Computed values

Formula	System	Method	Remark	Result
amorphous In-Zn oxide (In:Zn = 1:5)	Zn atom (bonded to 4 O; 1.93 Å from the defect) at an O vacancy (charge +2; the missing O was bonded to 1 In and 3 Zn; nearest metals Zn at 1.7 Å, Zn at 1.9 Å, Zn at 2.5 Å, In at 2.7 Å and Zn at 3.3 Å)	LAK on r2SCAN geometries	such values missed their lab check; a learned potential made the glass; includes a lasting rearrangement of the glass	quadrupole coupling C_Q of ⁶⁷Zn 18.4 MHz
amorphous gallium zinc oxide with an atomic Ga:Zn ratio of 1:1	Zn atom (neighbours O at 1.91, 1.92, 1.99 and 2.13 Å; nearest metal Zn at 2.77 Å; 3.87 Å from the defect) at an O vacancy (charge +2; the missing O was bonded to 3 Ga; nearest metals Ga at 1.8 Å, Ga at 2.2 Å, Ga at 2.5 Å, Zn at 2.9 Å and Zn at 3.8 Å)	HSE06 on r2SCAN geometries	such values missed their lab check; a learned potential made the glass; includes a lasting rearrangement of the glass	quadrupole coupling C_Q of ⁶⁷Zn 23.2 MHz; field-gradient asymmetry η 0.58